Computed values

CsCl-type CaPd, (110)-oriented surface, 12.3 Å film by r²SCAN+D3(BJ)-ATM (remark: doubtful) → electronic DOS in a window of about ±0.2 eV centered on the Fermi energy 0.334 states/eV per atom
Rh5Pt2 (space group I4/mmm), (001)-oriented surface, 13.4 Å film by r²SCAN+SOC → electronic DOS in a window of about ±0.2 eV centered on the Fermi energy 1.298 states/eV per atom
Y6Al2C (space group Fm-3m) by r²SCAN+SOC → electronic DOS in a window of about ±0.2 eV centered on the Fermi energy 0.672 states/eV per atom
Zr4NiCu (space group I422) by HSE → electronic DOS in a window of about ±0.2 eV centered on the Fermi energy 0.784 states/eV per atom
MgY2Sc (space group P4/mmm) by optPBE-vdW → electronic DOS in a window of about ±0.2 eV centered on the Fermi energy 1.582 states/eV per atom, mean Fermi velocity ⟨v_F⟩ 1.849 10⁵ m/s, polycrystalline shear modulus in the Voigt-Reuss-Hill approximation 17.93 GPa, Young's modulus (Voigt–Reuss–Hill average) 47.11 GPa, C11 67.14 GPa, C12 22.43 GPa
Sc2HfIn3 (space group P4/mmm), (101)-oriented surface, 12.2 Å film by HSE → electronic DOS in a window of about ±0.2 eV centered on the Fermi energy 0.559 states/eV per atom
Mg3Y4Bi (space group R-3m), (11-20)-oriented surface, 8.0 Å film by r²SCAN → electronic DOS in a window of about ±0.2 eV centered on the Fermi energy 1.008 states/eV per atom
Co3Pt2Al, (110) film, about 8 Å thick ({110} on the underlying tetragonal axes), with Ti for the outermost Al by SOGGA → electronic DOS in a window of about ±0.2 eV centered on the Fermi energy 1.284 states/eV per atom, spin polarization near E_F -53.50 %, largest atomic spin magnetic moment 2.020 μB
TaMo2N3 (space group P-31m), (10-10) surface, 8.6 Å film by HSEsol → electronic DOS in a window of about ±0.2 eV centered on the Fermi energy 0.388 states/eV per atom
Co3Ga2Al2 (space group R-3m), (0001)-oriented surface, 19.2 Å film by r²SCAN → electronic DOS in a window of about ±0.2 eV centered on the Fermi energy 0.743 states/eV per atom
Nb4Mo (space group I4/m), (101)-oriented surface, 8.8 Å film by HISS → electronic DOS in a window of about ±0.2 eV centered on the Fermi energy 0.748 states/eV per atom
La2AsTe (space group R-3m) by PBEsol+SOC → electronic DOS in a window of about ±0.2 eV centered on the Fermi energy 0.462 states/eV per atom, mean Fermi velocity ⟨v_F⟩ 5.168 10⁵ m/s
FeCo6Ga5 (space group Cmmm), (010) surface, 6.0 Å film by DFT-LDA → electronic DOS in a window of about ±0.2 eV centered on the Fermi energy 0.905 states/eV per atom, spin polarization near E_F -32.28 %, largest atomic spin magnetic moment 2.411 μB
Fe8Sn (space group I4/mmm), (001)-oriented surface, 5.3 Å film by DFT-LDA → electronic DOS in a window of about ±0.2 eV centered on the Fermi energy 1.195 states/eV per atom, spin polarization near E_F -33.65 %, largest atomic spin magnetic moment 2.561 μB
AuAgIn (space group I4mm), (110) surface, 6.7 Å film by GGA-PBEsol (remark: doubtful) → electronic DOS in a window of about ±0.2 eV centered on the Fermi energy 0.372 states/eV per atom
ordered Ti2CGe0.5Sn0.5 (space group P-6m2), (11-20)-oriented surface, 7.8 Å film by r²SCAN → electronic DOS in a window of about ±0.2 eV centered on the Fermi energy 0.502 states/eV per atom
LaPtAlSi2 (space group I4mm), (100)-oriented surface, 13.0 Å film by HSE → electronic DOS in a window of about ±0.2 eV centered on the Fermi energy 0.231 states/eV per atom
CaPtZn3, (110) film, about 10 Å thick ({112} on the underlying tetragonal axes), with Li for the outermost Ca by HSE → electronic DOS in a window of about ±0.2 eV centered on the Fermi energy 0.301 states/eV per atom
Ti2TaMn3 (space group P4/mmm), (101)-oriented surface, 11.3 Å film by TASK (remark: doubtful) → electronic DOS in a window of about ±0.2 eV centered on the Fermi energy 0.931 states/eV per atom
Ir2CoAl (space group P3m1) by HSE → electronic DOS in a window of about ±0.2 eV centered on the Fermi energy 0.393 states/eV per atom, spin polarization near E_F 13.03 %
IrSnS4 (space group C2/m), sheet, 1 layer by DFT-LDA → electronic DOS in a window of about ±0.2 eV centered on the Fermi energy 0.889 states/eV per atom
Hf3SiC (space group Cmcm), (110)-oriented surface, 6.5 Å film by rev-vdW-DF2 → electronic DOS in a window of about ±0.2 eV centered on the Fermi energy 0.689 states/eV per atom
Ru5Pt (space group P-6m2), (11-20) surface, 8.1 Å film by HSE → electronic DOS in a window of about ±0.2 eV centered on the Fermi energy 0.852 states/eV per atom
V3Ga2 (space group P4/mbm), (100)-oriented surface, 6.5 Å film by HISS → electronic DOS in a window of about ±0.2 eV centered on the Fermi energy 0.509 states/eV per atom
Sc4ZrRu5 (space group P4/mmm) by HISS → electronic DOS in a window of about ±0.2 eV centered on the Fermi energy 0.420 states/eV per atom
VFe2Pt2, (001) film, about 8 Å thick ({110} on the underlying tetragonal axes) by DFT-LDA (remark: doubtful) → electronic DOS in a window of about ±0.2 eV centered on the Fermi energy 1.193 states/eV per atom, spin polarization near E_F -28.48 %, largest atomic spin magnetic moment 2.555 μB
HfZrCoSi2 (space group I-4m2), (100) surface, 5.7 Å film by r²SCAN → electronic DOS in a window of about ±0.2 eV centered on the Fermi energy 0.597 states/eV per atom, spin polarization near E_F 14.94 %, largest atomic spin magnetic moment 1.296 μB
TmAu2 (space group I4/mmm), (001)-oriented surface, 9.0 Å film by TASK → electronic DOS in a window of about ±0.2 eV centered on the Fermi energy 2.182 states/eV per atom, spin polarization near E_F -84.26 %, largest atomic spin magnetic moment 1.368 μB
CrRu3 (space group Pmmn), (100)-oriented surface, 8.4 Å film by r²SCAN → electronic DOS in a window of about ±0.2 eV centered on the Fermi energy 1.035 states/eV per atom
zircon-type GdCrO4, (110)-oriented surface, 7.6 Å film by GGA-PBEsol (remark: doubtful: the average over energy may be far from the value at the Fermi level itself, and can even change the other way) → electronic DOS in a window of about ±0.2 eV centered on the Fermi energy 0.558 states/eV per atom
Zr2O, (010) film, about 8 Å thick, with Ti for the outermost Zr by r²SCAN → electronic DOS in a window of about ±0.2 eV centered on the Fermi energy 0.407 states/eV per atom, spin polarization near E_F 30.61 %, largest atomic spin magnetic moment 0.988 μB
TaNb2Ge6 (space group C222), (001)-oriented surface, 20.2 Å film by HSE → electronic DOS in a window of about ±0.2 eV centered on the Fermi energy 0.427 states/eV per atom